First-principles data

[r2SCAN-D4/SMD//B3LYP-D4 with no outer waters] aqueous conversion of [Ga(C6H5N3)(OH)(H2O)4]²⁺ (octahedral, singlet, ligand bound by 1 ring N, protonated at ring N) to [Ga(C6H5N3)(OH)(H2O)3]²⁺ (trigonal bipyramidal, singlet, ligand bound by 1 ring N, protonated at ring N), balanced by liquid water; ligand, in any protonation state: benzotriazole (remark: not checked against measurements): ΔG⦵ at 25 °C = 21.4 kJ/mol